Within r²SCAN, YPt2Be2 (I4/mmm) is found to have an E_f of -0.89 eV atom⁻¹.
Within r²SCAN, Li2CoOS (Pmc21) is found to have a net spin moment of 0.00 Bohr magnetons per atom.
barium zinc oxysulfide (Cmcm) was studied in r²SCAN+rVV10, where its D_calc equals 5.42 g/cc, its energy above the lowest-energy combination of other phases equals -39 meV atom⁻¹ and its cohesive energy equals 4.55 eV atom⁻¹.
Within r²SCAN, La2CdZrO6 (P21/c) is found to have a cell volume per atom of 14.4 Å^3/atom.